diamond (C) by DFT (r2SCAN) (remark: without LO-TO splitting) → highest Γ-point phonon frequency 1324 cm^-1; vs observed: highest zone-centre phonon = 1332 cm⁻¹ (diamond, single crystal, Raman)
IrCuAl [C2/m] by PET-MAD-S 1.6 (machine-learned potential) (remark: without LO-TO splitting) → highest Γ-point phonon frequency 349 cm^-1
Ni2Ag3Cu11 [P3m1] by EAM (force field) (remark: without LO-TO splitting) → highest Γ-point phonon frequency 267 cm^-1
GaAl2N2As [Imm2] by PET-OMat-S (machine-learned potential) (remark: without LO-TO splitting) → highest Γ-point phonon frequency 648 cm^-1